DFT results

anatase TiO2 with 1 Bi for Ti and 1 Ta for Ti in 8 formula units (lowest arrangement found, stress-free, space group P1, the ideal anatase cell's axes a ≤ b) was studied in LDA (remark: not checked against measurements; the cell is polar, so this may be a frozen ferroelectric's response; includes local shifts around the defects), where its ionic polarization from formal charges equals 6.4 μC/cm².
rutile TiO2 ((100) film at +0.5% biaxial strain, space group Pnnm, the ideal rutile cell's axes) was studied in r2SCAN+rVV10 (remark: not checked against measurements; undoped rutile TiO2 comes out much too soft), where its ionic polarization from formal charges equals 0.0 μC/cm².
Within PBEsol, TiO2:Al (rutile, 2 Al_Ti + 1 V_O in 8 f.u.) (lowest-energy config. found, (110) film strained to match RuO2, s.g. Cm, ideal rutile axes a ≤ b) (remark: not checked against measurements; the cell is polar, so this may be a frozen ferroelectric's response; undoped rutile TiO2 comes out much too soft; includes local shifts around the defects) is found to have an ionic polarization from formal charges of 18.8 μC/cm².
Within LDA, perovskite BiAlO3 (stress-free, space group R3c, pseudocubic axes a ≤ b ≤ c) (remark: not checked against measurements; the cell is polar, so this may be a frozen ferroelectric's response) is found to have an ionic polarization from formal charges of 48.3 μC/cm².
TiO2:Al (rutile, 2 Al_Ti + 1 V_O in 16 f.u.) (lowest-energy arrangement considered, -2% biaxial epitaxial strain, (101) film, SG P1, axes as in ideal rutile) was studied in r2SCAN+rVV10 (remark: not checked against measurements; the rutile cell can't hold a distortion that may lower it; for one orientation of the dopants; the cell is polar, so this may be a frozen ferroelectric's response; undoped rutile TiO2 comes out much too soft; includes local shifts around the defects), where its ionic polarization from formal charges equals 7.5 μC/cm².
Within PBEsol, a coherent, periodic multilayer of rock-salt-type SrO and BaO with layers parallel to (001) (alternating 1 and 1 cation layers, zero stress, space group P4mm, pseudocubic axes with a ≤ b) (remark: not checked against measurements; functionals disagree on whether it's polar; the cell is polar, so this may be a frozen ferroelectric's response) is found to have an ionic polarization from formal charges of 11.0 μC/cm².
Within PBEsol, a Ruddlesden-Popper Sr3Ti2O7 supercell (2 f.u.) in which Hf replaces 1 of the Ti atoms (stress-free, space group C2, the ideal Ruddlesden-Popper cell's axes a ≤ b) (remark: not checked against measurements; the cell is polar, so this may be a frozen ferroelectric's response; its symmetry isn't settled; includes local shifts around the defects) is found to have an ionic polarization from formal charges of 1.5 μC/cm².
rutile TiO2 ((110) film strained 50% of the way to the lattice of IrO2, space group Cmm2, the ideal rutile cell's axes a ≤ b) was studied in r2SCAN+rVV10 (remark: not checked against measurements; the cell is polar, so this may be a frozen ferroelectric's response; undoped rutile TiO2 comes out much too soft), where its ionic polarization from formal charges equals 22.4 μC/cm².
Within PBEsol, perovskite PbTiO3 ((001) film at +2% biaxial strain, space group Amm2, pseudocubic axes a ≤ b) (remark: not checked against measurements; the cell is polar, so this may be a frozen ferroelectric's response) is found to have an ionic polarization from formal charges of 54.6 μC/cm².
an anatase TiO2 supercell of 8 formula units with 1 Ti replaced by Dy and 1 H added interstitially (most stable configuration found, fully relaxed cell, P1 symmetry, ideal anatase axes with a ≤ b) was studied in LDA (remark: not checked against measurements; the cell is polar, so this may be a frozen ferroelectric's response; includes local shifts around the defects), where its ionic polarization from formal charges equals 5.8 μC/cm².
Within r2SCAN+rVV10, Ba-doped SrTiO3 perovskite (4 Ba replacing Sr per 8 f.u.) (one quasi-random cell, (001) film at -3% biaxial strain, space group P42mc, pseudocubic axes a ≤ b) (remark: not checked against measurements; for one orientation of the dopants; the cell is polar, so this may be a frozen ferroelectric's response; omits the quantum motion that keeps real SrTiO3 non-polar; includes local shifts around the defects) is found to have an ionic polarization from formal charges of 34.1 μC/cm².
anatase-phase TiO2 with 1 Ti replaced by Y and 1 O replaced by F in a cell of 8 formula units (most stable configuration found, fully relaxed cell, P1 symmetry, ideal anatase axes with a ≤ b) was studied in PBEsol (remark: not checked against measurements; functionals give different space groups; the cell is polar, so this may be a frozen ferroelectric's response; includes local shifts around the defects), where its ionic polarization from formal charges equals 5.2 μC/cm².
Nb-substituted SrTiO3 perovskite (2 Nb replacing Ti, 1 Sr vacancy, 4-f.u. cell) (minimum-energy configuration among those sampled, fully optimized, C2 symmetry, a ≤ b ≤ c in pseudocubic notation) was studied in LDA (remark: not checked against measurements; the cell is polar, so this may be a frozen ferroelectric's response; omits the quantum motion that keeps real SrTiO3 non-polar; includes local shifts around the defects), where its ionic polarization from formal charges equals 10.1 μC/cm².
Within r2SCAN+rVV10, TiO2:Dy (rutile, 2 Dy_Ti + 1 V_O in 12 f.u.) (most stable of the configurations tested, unstressed P1 structure, axes as in ideal rutile with a ≤ b) (remark: not checked against measurements; the rutile cell is partly reconstructed; the rutile cell can't hold a distortion that may lower it; the cell is polar, so this may be a frozen ferroelectric's response; undoped rutile TiO2 comes out much too soft; includes local shifts around the defects) is found to have an ionic polarization from formal charges of 9.4 μC/cm².
Within r2SCAN+rVV10, an anatase cell of 16 TiO2 units in which neodymium replaces 2 of the titanium atoms and 1 oxygen atom is missing (most stable configuration found, fully relaxed cell, P1 symmetry, ideal anatase axes with a ≤ b) (remark: not checked against measurements; the cell is polar, so this may be a frozen ferroelectric's response; includes local shifts around the defects) is found to have an ionic polarization from formal charges of 8.1 μC/cm².
Within LDA, Mg-doped SrTiO3 perovskite (1 Mg replacing Sr per 8 f.u.) (stress-free, space group Amm2, pseudocubic axes a ≤ b ≤ c) (remark: not checked against measurements; the cell is polar, so this may be a frozen ferroelectric's response; omits the quantum motion that keeps real SrTiO3 non-polar; includes local shifts around the defects) is found to have an ionic polarization from formal charges of 26.9 μC/cm².